With r²SCAN+rVV10, we obtain for the reaction Hf(NO3)4 → HfN4O12* (with its ring open) at a full inhibitor layer of acetic acid (bound by AcOH → C2H3O2* + ½ H2; 7.4 per nm²) on bare W(110) (1.48 nm² cell) (remark: not checked against measurements; its electronic state is in doubt; other bonds change too; the inhibitors move aside, over an unknown barrier; the top may be a constrained point on the way into the layer) an apparent barrier (transition state vs. separated reactants) of 0.56 eV. Calculations on the reaction O-H* + Hf(NMe2)4 → O-Hf(NMe2)3* + HNMe2 (Hf(NMe2)4 = tetrakis(dimethylamido)hafnium) at a full inhibitor layer of 1,2,4-triazole (bound by triazole + OH* → C2H2N3* + H2O; 4.2 per nm²), less one molecule per cell, on a-HfO2 slab with 6.7 surface OH per nm² (slab cell with a surface area of 1.19 nm²) with ωB97M-V//r²SCAN+rVV10 (remark: not checked against measurements; one patch of a glass that a learned potential made; the top may be a constrained point on the way into the layer) yield an apparent barrier (transition state vs. separated reactants) of -0.53 eV, an activation barrier relative to the adsorbed state of 0.81 eV and a ΔETS = ETS(with inhibitor) − ETS(without inhibitor), best site on each surface of 1.59 eV. Calculations on the reaction Si(NCO)4 → Si(NCO)3* + NCO* at a full inhibitor layer of butanethiol (bound by BuSH → C4H9S* + ½ H2; 6.1 per nm²) on bare Cu(111) (1.48 nm² cell) with rev-vdW-DF2//r²SCAN+rVV10 (remark: not checked against measurements; from a constrained structure, not a true saddle; includes a rearrangement of the surface; the inhibitors move aside, over an unknown barrier) yield an apparent barrier (transition state vs. separated reactants) of 5.63 eV, an activation barrier relative to the adsorbed state of 5.99 eV and a ΔETS = ETS(with inhibitor) − ETS(without inhibitor), best site on each surface of 5.04 eV. With rev-vdW-DF2//r²SCAN+rVV10, we obtain for the reaction MoCl5 → MoCl4* + Cl* at a full inhibitor layer of 1,3-diisopropylimidazol-2-ylidene (bound by IiPr → C9H15N2* + ½ H2; 1.7 per nm²), less one molecule per cell, on pristine TiN(100) (slab cell with a surface area of 1.78 nm²) (remark: not checked against measurements; its electronic state is in doubt) an apparent barrier (transition state vs. separated reactants) of -5.00 eV, an activation barrier relative to the adsorbed state of 0.81 eV, a ΔETS = ETS(with inhibitor) − ETS(without inhibitor), best site on each surface of -0.17 eV and a final-state energy with products adsorbed, relative to reactants at infinite separation of -5.95 eV. Calculations on the reaction Hf(NMe2)4 → Hf(NMe2)3* + NMe2* (Hf(NMe2)4 = tetrakis(dimethylamido)hafnium) at a full inhibitor layer of 1,2-ethanedithiol (bound by ethanedithiol → C2H5S2* + ½ H2; 3.2 per nm²), less one molecule per cell, on clean Ru(0001) surface (slab cell with a surface area of 1.57 nm²) with rev-vdW-DF2//r²SCAN+rVV10 (remark: not checked against measurements; an unconfirmed saddle; the inhibitors move aside, over an unknown barrier) yield an apparent barrier (transition state vs. separated reactants) of 0.23 eV, an activation barrier relative to the adsorbed state of 1.19 eV and a ΔETS = ETS(with inhibitor) − ETS(without inhibitor), best site on each surface of 2.79 eV. With rev-vdW-DF2//r²SCAN+rVV10, we obtain for the reaction [C8H17O3P]H* + HfCl4 → [C8H17O3P]HfCl3* + HCl at a full inhibitor layer of octylphosphonic acid (bound by OctPO3H2 + OH* → PC8H18O3* + H2O; 4.1 per nm²) on a-SiO2 slab with 4.1 surface OH per nm² (slab cell with a surface area of 1.45 nm²) (remark: not checked against measurements; a higher saddle may lie on the way; from a constrained structure, not a true saddle; one patch of a glass that a learned potential made; the slab has a lower form; the top may be a constrained point on the way into the layer) an apparent barrier (transition state vs. separated reactants) of 0.21 eV.